Calculations on the reaction 7/6 [Al(N(CH3)2)3]2(g) + TiI4(g) → TiAl(s) + 4/3 AlI3(g) + 7/2 HN(CH3)2(g) + 7/2 CH3NCH2(g) with rev-vdW-DF2 (remark: this method missed its lab check, putting depositions too far uphill) yield an electronic energy of reaction of 8.14 eV, a thermodynamic driving force as ΔG of reaction at 200 °C, each gas at 1 bar of 2.68 eV, a thermodynamic driving force as ΔG of reaction at 300 °C, each gas at 1 bar of 1.63 eV and a thermodynamic driving force as ΔG of reaction at 400 °C, each gas at 1 bar of 0.59 eV.

Calculations on the reaction Si-H* + Ni(acac)2 → Si-Ni(acac)* + Hacac (ligand exchange on a hydrogen-ended surface) on Si(100)-(2×1):H, one H per surface dimer atom (1.18 nm² cell) with RPBE//r2SCAN+rVV10 (remark: not checked against measurements) yield a precursor-state adsorption energy before reaction (negative = bound) of 0.45 eV, a reaction energy with both reactants and products at infinite separation of 1.01 eV, a reaction energy excluding product desorption (separated reactants to adsorbed products) of 1.23 eV and an E_des of the gaseous product of -0.22 eV.

Calculations on the band of the skeletal bend at Si bonded to two C, N and O (mixed with the Si-N stretch of N bonded to two C and Si; skeletal bend at N bonded to two C and Si; one mode per cell) at the reacting site after the step O-H* + SiMe3(NC4H8) → O-SiMe2(NC4H8)* + CH4 on α-cristobalite SiO2(101) with 4.9 single silanols per nm² (1.6 nm² cell) with DFT-PBEsol (remark: not checked against measurements; the product may have lower forms; less sure, as it couples to atoms that were held; rough, from few k-points) yield an infrared band strength per cell, summed over the two in-plane axes of 78 km/mol.

Calculations on N bound to the Mo vacancy in cubic trimolybdenum silicide (space group Pm-3n, No. 223) (N next to 1 Si and 3 Mo, including the vacancy's formation, N taken from NH3 with release of H2, removed Mo referred to the pure element) with r2SCAN+rVV10 on rescaled r2SCAN geometries (remark: not checked against measurements) yield a dissolution energy neglecting zero-point vibrations of 3.78 eV and a solution energy including r2SCAN zero-point energy of 3.34 eV.